Simulation summary

Crystal	Space group	Theory	Density of states within about 0.4 eV of the Fermi energy [states/eV per atom]	Spin polarization near E$_F$ [%]	Largest on-site spin moment [μ_B]
FeCo$_3$PtNi$_3$	P$\bar{4}$m2, tetragonal	DFT-PBE	1.125	-49.75	2.628